First-principles data

At the r2SCAN level, the Ca-Pt-Zn compound Ca3Pt7Zn2 (R-3m) shows a bare plasma frequency ωpl of 3.22 eV, a root-mean-square Fermi velocity of 3.75 ×10⁵ m/s, a ρ·λ of 19.1 ×10⁻¹⁶ Ω m², a minimum plasma frequency of 2.30 eV, a maximum plasma frequency of 3.59 eV and a ρλ along the most favorable axis of 15.8 ×10⁻¹⁶ Ω m².